Computed values

Q: What does PBEsol give for the (1 0 1) face of In5Zr4Sc (space group P4/mmm, no. 123) (film 9.3 angstroms in thickness)?
A: The surface energy is 1.6 J/m2.

Task: estimate the r2SCAN result for the (1 0 0) face of NiPt8 (space group I4/mmm, no. 139) (film 4.1 angstroms in thickness) (remark: doubtful).
Answer: surface energy 2.2 J/m2

Q: What does PBEsol give for neutral Zr on the Hf site (Zr_{Hf}) in Cr4ZrHf (space group F-43m, no. 216) (24-atom supercell)?
A: The density of states within about 0.4 eV of the Fermi level is 0.807 states/eV per atom.

Task: estimate the LDA+U result for VTaTi2O8 (space group Imm2, no. 44).
Answer: calculated band gap 0.0 eV

Task: estimate the PBEsol result for a neutral missing Cu atom (V_{Cu}) (next to 4 Al and 8 Pt) in AlCu2Pt4Ru (space group P4/mmm, no. 123) (32-atom simulation cell, with respect to the elemental phases).
Answer: formation energy 0.9 eV

Task: estimate the r2SCAN result for the neutral Pt self-interstitial (Pt_{i}) in Pt2Sc2Mg (space group P4/mbm, no. 127) (30-atom supercell).
Answer: density of states within about 0.4 eV of the Fermi level 0.598 states/eV per atom

Task: estimate the PBEsol result for Zn replacing Cu (Zn_{Cu}) in Cu3CsO2 (space group P-3m1, no. 164) (substitution level 1/18).
Answer: substitution energy 0.9 eV

Q: What does r2SCAN give for Au substituting for Pt in BaPtN (space group P42/mmc) (1 in 8)?
A: The substitution energy is 1.3 eV.

Task: estimate the r2SCAN+rVV10 result for SnSiTe3 (space group P-31m, no. 162).
Answer: volume 31 Å³/atom

Task: estimate the rVV10 result for vanadium replacing Ta (site 2 of 2) in W3Ta2S8Se2 (space group P1, no. 1) (substitution level 1/4).
Answer: density of states within about 0.4 eV of the Fermi level 0.307 states/eV per atom

Task: estimate the rev-vdW-DF2 result for the (0001) face of In2Ni2Mg3 (space group R-3m, no. 166) (film 13.9 angstroms in thickness).
Answer: work function 3.0 eV

Task: estimate the LDA result for a neutral missing Co atom (V_{Co}) in CoSi4 (space group P3121, no. 152) (in the silicon-rich limit, using a cell of 30 atoms) (remark: doubtful: it includes the strain energy of another functional's geometry).
Answer: formation energy 2.2 eV